Within r²SCAN+rVV10 on r²SCAN geometries, an interstitial Ga atom in organosilicate glass (SiCOH) with 25% CH2 bridges (EF = Eg/2 above the VBM) (remark: not checked against measurements; the glass is a bond-switching model) is found to have a preferred charge state of 1 e.